Compound & Space group & Theory & Shear modulus [GPa] & Young's modulus [GPa] \\
\hline
monoclinic Tb4Ba3O9 & #4 & r2SCAN & 48 & 126 \\
tetragonal Os2IrO6 & #136 & PBEsol & 99 & 267 \\
Cu3Ta7O19 & P-1 & r²SCAN+U & 88 & 234 \\
rhodonite (manganese metasilicate) & - & r²SCAN+U & 45 & 118 \\
orthorhombic MoBe2O4 & #62 & r2SCAN & 53 & 134 \\
GaAl4B6 & R-3m & LDA & 80 & 205 \\
triclinic Al2Sc5LuLa8O24 & #2 & r2SCAN & 87 & 221 \\
monoclinic SnSrCs2O3 & #11 & r2SCAN & 14 & 37 \\
Mg2FeSbO6 & R3 & r²SCAN+U & 97 & 246 \\
monoclinic NiNa4O3 & #9 & r²SCAN+U & 20 & 54 \\
InTe & Fm-3m & r²SCAN+rVV10 & 16 & 44 \\
trigonal Al2Ba3Ge4 & #157 & r2SCAN & 34 & 82 \\